Formula & Symmetry & System & Method & (-/0) defect level above the top of the valence band [eV] \\
\hline
α-quartz SiO$_{2}$ & P3$_{2}$21 & C dopant on a Si site neighboring a N dopant on an O site & PBE0 & 4.36 \\